crystal  symmetry  system  functional  remark  result
the aqueous cleavage of the Si-C bond of Si(OH)2F-CH2SiH3 (a cluster model of SiC or SiCO) by HF with H3O⁺  -  3 further explicit waters, etchant at 1 mol/L, its parts already together, an alternative to the lowest path found, associative path  ωB97M-V/C-PCM//B3LYP-D4  this method missed its lab check  Gibbs free energy barrier at 25 °C (largest rise from the reactants or any preceding minimum) 158.8 kJ mol⁻¹
reaction Hf(CH3O)(MeCp)2(CH3)* → Hf(CH3O)(MeCp)(CH3)* + (MeCp)* on Si-terminated HfSi(210) (axes b < c < a)  -  -  harmonic transition-state theory on RPBE//rev-vdW-DF2  DFT didn't follow the whole path; the reactant is unbound in this method, so this means little  lg(k_fwd/s⁻¹) at 200 °C 4.9; lg(k_fwd/s⁻¹) at 300 °C 6.6; lg(k_fwd/s⁻¹) at 400 °C 7.8
amorphous Ga-Zn oxide (Ga:Zn = 2:1)  -  O atom (neighbours Ga at 1.83 Å (which has 3 O), Zn at 1.90 Å (4 O), Zn at 1.97 Å (4 O); 1.8 Å from the defect) at an O vacancy with one H 3.5 Å away (charge -1; as H on metal; the missing O was bonded to 2 Ga and 1 Zn; the metals nearest to the vacant site are Ga at 1.3 Å, Ga at 1.8 Å, Zn at 2.1 Å, Ga at 3.2 Å and Ga at 3.5 Å)  LAK on r2SCAN geometries  such values missed their lab check; a learned potential made the glass; metals trap two of the electrons  ¹⁷O QCC (C_Q) 3.39 MHz; asymmetry ηQ of the quadrupole coupling tensor 0.28
Si2CN4  Aea2  Pt on C's site, with chemical potentials relative to the elements of 0 eV for Pt and 0 eV for C  r2SCAN with HSE06 band edges + a polaron self-interaction correction  the host itself is unstable; the chemical potentials are unsure; not converged with the cell's size; not checked against measurements  formation energy in the +1 charge state with the Fermi level at the valence band maximum 4.00 eV
amorphous In-Ga-Zn-O (In:Ga:Zn = 2:1:3)  -  O atom (bonded to 3 In and 1 Ga at 1.88 to 2.37 Å), defect-free quenched configuration #4  LAK on r2SCAN geometries  such values missed their lab check; a learned potential made the glass; the sign means little, as η is near 1  ¹⁷O QCC (C_Q) 2.04 MHz
Ta_5/GaN(10-10) (clean surface)  -  lowest-energy isomer identified, without surface reaction  PBEsol  the same calculation in r2SCAN+rVV10 missed its lab check; the intact adatom is only metastable; a larger cell may hold a lower, longer shape; rests on an intact structure that is metastable against reacting with the surface  binding energy per atom relative to isolated adatoms (positive = bound) 0.50 eV; E_(N−1) + E1 − EN (adsorbed clusters and isolated adatom) 0.65 eV
V on Si's site near the interface of nitrided SiO2 on the polar faces of 4H-SiC  -  3.1 Å into the 4H-SiC from interface 1 (4H-SiC Si face (0001), SiO2 nitrided)  TASK  one site in one model  Fermi level above the 4H-SiC VBM at which charge states +1 and 0 have equal formation energy 0.73 eV; Fermi level above the 4H-SiC VBM at which charge states 0 and -1 have equal formation energy 1.56 eV
rhombohedral LaAlO3  R-3c  Mn migration by the interstitial mechanism, path: the lowest for long-range travel, charge +2  r²SCAN  rough, as the host's stress is far from linear; a rival form or path lies close; the supercell may bias an open shell's anisotropy; not checked against measurements  lowest principal component of the activation elastic dipole tensor, transition state minus the orientation average of the ground state (positive if the crystal expands) -7.7 eV; intermediate principal value of the saddle-point elastic dipole tensor relative to the orientation-averaged ground state (positive = expansive) -3.7 eV; max. principal value of the migration dipole tensor, transition state minus orientational average of the ground state (> 0 for expansion) 22.6 eV
amorphous In-Ga-Zn-O (In:Ga:Zn = 1:3:6)  -  O atom (bonded to 2 Ga and 1 Zn at 1.79 to 1.95 Å), defect-free quenched configuration #8  r2SCAN with semicore states  such values missed their lab check; a learned potential made the glass  ¹⁷O QCC (C_Q) 3.95 MHz
hexagonal BN  -  boron on the nitrogen site, at the measured lattice, charge -1, spin 1/2, about C3v symmetry, nucleus: B with 3 B at 1.57 Å, part of the defect and with the most spin  r2SCAN on HSE06 geometries  in a test radical the isotropic part was over 25% off the all-electron value  ¹¹B isotropic HFCC 42.2 MHz; A_dip(¹¹B) (A∥ = A_iso + 2A_dip) 25.3 MHz
homogeneous gas reaction in which Al(CH3)2Cl and SiH2I2 swap ligands to yield Al(CH3)ClI and SiH2ICH3  -  -  transition-state theory with Eckart tunneling on ωB97M-V//ωB97X-D3(BJ)  not checked against measurements  log10 of the per-collision reaction probability at 100 °C in the high-pressure limit -18.4; log10 of the per-collision reaction probability at 200 °C in the high-pressure limit -15.9; log10 of the per-collision reaction probability at 300 °C in the high-pressure limit -14.2; log10 of the per-collision reaction probability at 400 °C in the high-pressure limit -13.0
a-InGaZnO (In:Ga:Zn = 3:1:1) with one O atom replaced by Cl  -  threefold O site in the pristine host, with Ga at 1.83 Å and In at 2.07 and 2.20 Å  HSE06  a learned potential made the glass; not checked against measurements; one site in one model; includes a lasting rearrangement of the glass  Fermi level, counted upwards from the conduction band minimum, at which the ion takes two electrons and parts into a neutral O vacancy and a distant ion (charge +1) 0.88 eV